Simulation summary

Nb-for-Se substitution in a freestanding 2H-phase WSe₂ monolayer by rev-vdW-DF2 → most stable charge with Fermi level in mid gap 0.00 e
Cl_S in freestanding 1L WS₂ (2H phase, biaxial strain ε = +2%) by dielectric-dependent range-separated hybrid r2SCAN → most stable charge with Fermi level in mid gap 1 e, highest stable charge 1 e, lowest stable charge 0.00 e
Hf adsorbed on free-standing single-layer 2H-MoSe₂ by DFT-HSE06 → most stable charge with Fermi level in mid gap 1 e, highest stable charge 1 e, lowest stable charge -1 e
Si adsorbed on free-standing single-layer 2H-MoS₂ by DFT-HSE06 → most stable charge with Fermi level in mid gap 1 e, highest stable charge 2 e, lowest stable charge 0.00 e
vacancy of S beside a vacancy of S across the layer in free-standing monolayer SnS (puckered) by dielectric-dependent range-separated hybrid r2SCAN (remark: a further charge may be stable) → most stable charge with Fermi level in mid gap 0.00 e, highest stable charge 2 e, lowest stable charge -2 e
an adatom of F on free-standing monolayer 2H-MoTe2 by r2SCAN+rVV10 → most stable charge with Fermi level in mid gap -1 e
C on B's site beside a vacancy of N in free-standing monolayer h-BN by dielectric-dependent range-separated hybrid r2SCAN → most stable charge with Fermi level in mid gap 0.00 e, highest stable charge 2 e, lowest stable charge -2 e
1T-HfS₂ (monolayer, free-standing), defect: Al adatom by rev-vdW-DF2 (remark: a further charge may be stable) → most stable charge with Fermi level in mid gap 1 e
Ta on W's site in free-standing monolayer 2H-WTe2 by r2SCAN+rVV10 → most stable charge with Fermi level in mid gap -1 e
OH on Se's site in free-standing monolayer PdSe2 (pentagonal) by r2SCAN+rVV10 → most stable charge with Fermi level in mid gap 0.00 e
P on Se's site in free-standing monolayer 1T-SnSe2 by DFT-HSE06 → most stable charge with Fermi level in mid gap 1 e, highest stable charge 1 e, lowest stable charge -1 e
Ga vacancy in freestanding monolayer GaS by DFT-HSE06 → most stable charge with Fermi level in mid gap -1 e, highest stable charge 1 e, lowest stable charge -1 e
1T-HfSe₂ (monolayer, free-standing), defect: Sb adatom by DFT-HSE06 (remark: a charge is only barely stable) → most stable charge with Fermi level in mid gap 1 e, highest stable charge 2 e, lowest stable charge -1 e
Ti_Se in free-standing monolayer 1T-PtSe₂ by DFT-HSE06 → most stable charge with Fermi level in mid gap 0.00 e, highest stable charge 0.00 e, lowest stable charge -1 e